First-principles data

Na4Au3Al (space group R3m), element: Al / HSE06, with a core hole / HSE06 range of Al 2p3/2 core-level binding energies over all sites 0.00 eV